Formula; Symmetry; System; Theory; Remark; Result; experiment
Pt3MnO8; -; two-dimensional crystal; HISS; -; "calculated largest gap near EF 3.526 eV; calculated gap between the highest occupied and lowest unoccupied levels 3.526 eV; highest spin magnetic moment among all atomic sites 2.948 μ_B"; -
trigonal SnBr2; #164; -; HSE06; -; calculated band gap 2.61 eV; SnBr2 (Pnma): band gap 3.4 eV
tetragonal Au2Pd9Pt; #123; In incorporated on the Pd sublattice (site 2 of 4), 1/18 substitution; PBEsol; -; electronic DOS in a window of about ±0.4 eV centered on the Fermi energy 1.283 states/eV per atom; -
Ta4WRu; P4/mmm; (110) surface, 6.8 Å film; HSE06; -; calculated band gap 0.00 eV; -
ZrReS4; -; Ta substituting for Re in a sheet, 1 in 6; r2SCAN; -; "cell parameter a 6.844 Å; unit cell dimension b 11.96 Å; thickness between the outermost atoms 3.294 Å; average distance from the impurity site to the 7 nearest atoms 2.573 Å; change in the in-plane area per atom 0.999 %"; -
tetragonal AuIrSr4(101); #123; 8.5 Å thick layer; r2SCAN; -; "average nearest-neighbour interatomic distance 3.074 Å; geometric slab thickness excluding atomic radii 6.807 Å; shortest interatomic distance d_min 2.953 Å"; -
Ti3SiC; Pnma; (001) surface, 5.9 Å film; PBEsol; -; electron work function 4.06 eV; -
cubic Cr4TaSc; #216; -; PBEsol+DMFT; -; "largest persistent d-electron local moment in the paramagnet 0.162 μ_B; largest instantaneous d-shell magnetic moment 2.016 μ_B"; -
monoclinic GaCo4Y4(010); #12; 8.0 Å thick layer; r2SCAN; -; calculated band gap 0.00 eV; -
tetragonal SnAuRuEr; #119; -; PBEsol; -; "D_calc 12.97 g/cm3; average nearest-neighbour interatomic distance 2.902 Å; Au–neighbour distance averaged over the 8 closest atoms 2.902 Å; Ru–neighbour distance averaged over the 8 closest atoms 2.902 Å"; -
hexagonal AuNb4SiC2; #187; -; MS2; -; electronic DOS in a window of about ±0.4 eV centered on the Fermi energy 0.474 states/eV per atom; -
monoclinic Sn3Pb4S6Se; #8; Au incorporated on the Pb sublattice (site 1 of 4), 1/12 substitution; PBEsol; doubtful; ΔE_sub 1.57 eV; -
monoclinic ordered SrS0.8Se0.2; #12; -; HSE06; -; "calculated largest gap near EF 3.307 eV; calculated gap between the highest occupied and lowest unoccupied levels 3.307 eV"; -
Au4Ag2Cd2Sn; C2/m; -; HSE06; -; V/N 19.4 Å3/atom; -
Hf3N4; C2/m; (001) surface, 16.2 Å film; HSE06; -; CBM depth below vacuum 3.81 eV; -
L12 NbRu3; Pm-3m; (311) surface, 4.6 Å film; LDA; doubtful: it includes the strain energy of another functional's geometry; E_surf 3.37 J m-2; -
orthorhombic LiKO(001); #64; 12.8 Å thick layer; LDA; -; CBM depth below vacuum 2.57 eV; -
NiAs-type CoS(10-10); -; 11.4 Å thick layer; MS-PBEl; -; electronic DOS in a window of about ±0.2 eV centered on the Fermi energy 0.540 states/eV per atom; -
cubic SnCoTcTi(110); #216; 6.5 Å thick layer; AM05; -; electron work function 4.12 eV; -
orthorhombic ordered Ta0.5Nb0.5FeB; #38; Ru incorporated on the Fe sublattice (next to 1 B, 4 Fe, 1 Nb and 4 Ta), 1/10 substitution; HSE06; -; ΔE_sub -0.74 eV; -
tetragonal TiSc4Sb5; #139; -; r²SCAN+D3(BJ)-ATM+SOC; doubtful: it includes the strain energy of another functional's geometry; formation energy -0.99 eV/atom; -
CaLa2CoBi; P4/mmm; neutral La vacancy, 30-atom cell; HSE12; -; electronic DOS in a window of about ±0.4 eV centered on the Fermi energy 0.419 states/eV per atom; -
orthorhombic Zn3Ca5; #69; Cu incorporated on the Zn sublattice (8-fold site), 1/12 substitution; r2SCAN; -; "cell parameter a 10.96 Å; unit cell dimension b 10.97 Å; unit cell dimension c 15.57 Å; average distance from the impurity site to the 8 nearest atoms 3.233 Å; volume change per atom -0.673 %"; -
LaScGeO5; C2/c; Y substituting for La, 1 in 4; HSE06; -; "calculated largest gap near EF 5.659 eV; calculated gap between the highest occupied and lowest unoccupied levels 5.659 eV"; -
hexagonal PdZrAs; #194; neutral missing Zr atom (site 2 of 2), supercell size: 36 atoms, reference: pure elements; PET-MAD-S 1.6 (machine-learned potential); -; defect formation energy 2.52 eV; -
orthorhombic Pd3HfSc2Ge3(010); #38; 11.6 Å thick layer; PBEsol; -; electron work function 3.60 eV; -
monoclinic ordered KTa0.5Nb0.5O3; #8; Zr incorporated on the Nb sublattice, 1/4 substitution; DD-PBE0; doubtful; total spin magnetic moment of the cell 1 μ_B; -
monoclinic HgCa2Br6; #12; two-dimensional crystal, 4L; rVV10; -; CBM depth below vacuum 5.43 eV; -
monoclinic Sn2Cu4AgPd; #6; neutral missing Cu atom (site 3 of 4), 32 atoms per supercell; r2SCAN; -; "average outward displacement of the defect's nearest neighbors -0.012 Å; maximum change in position of a host atom 0.117 Å"; -
hexagonal ordered Sn0.5Ge0.5; #186; -; r2SCAN; -; electronic DOS in a window of about ±0.2 eV centered on the Fermi energy 0.019 states/eV per atom; -
tetragonal FeCaPN; #129; -; HSE06; -; V/N 13.2 Å3/atom; -
Au2AlGaS4; I222; -; rev-vdW-DF2; -; CBM effective mass 0.33 mₑ; -